Simulation summary

MgZrCuAg (F-43m) | r²SCAN | number of electrons in occupied 4d states per Zr atom 3.5 | normalized first moment of the occupied Zr 4d projected density of states about EF -1.81 eV | number of electrons in occupied 3d states per Cu atom 9.7 | normalized first moment of the occupied Cu 3d projected density of states about EF -3.02 eV | number of electrons in occupied 4d states per Ag atom 9.7 | normalized first moment of the occupied Ag 4d projected density of states about EF -5.53 eV
Tl2AcNp3O12 (C2/m) | r2SCAN+U | number of electrons in occupied 5f states per Ac atom 0.4 | normalized first moment of the occupied Ac 5f projected density of states about the VBM -2.04 eV | number of electrons in occupied 6d states per Np atom 1.6 | normalized first moment of the occupied Np 6d projected density of states about the VBM -3.37 eV | number of electrons in occupied 5f states per Np atom 3.5 | normalized first moment of the occupied Np 5f projected density of states about the VBM -1.69 eV
C₁₀H₂₁Br₂N₃ (P2₁) | r2SCAN+rVV10 | number of electrons in occupied 2p states per C atom 2.9 | normalized first moment of the occupied C 2p projected density of states about the VBM -5.03 eV | number of electrons in occupied 1s states per H atom 0.6 | normalized first moment of the occupied H 1s projected density of states about the VBM -5.32 eV | number of electrons in occupied 2p states per N atom 3.2 | normalized first moment of the occupied N 2p projected density of states about the VBM -6.59 eV
ordered K₀.₅Na₀.₅PbF₃ (P2₁/c) | r²SCAN | number of electrons in occupied 3p states per K atom 6.0 | normalized first moment of the occupied K 3p projected density of states about the VBM -11.40 eV | number of electrons in occupied 6s states per Pb atom 1.8 | normalized first moment of the occupied Pb 6s projected density of states about the VBM -4.99 eV | number of electrons in occupied 6p states per Pb atom 0.7 | normalized first moment of the occupied Pb 6p projected density of states about the VBM -3.36 eV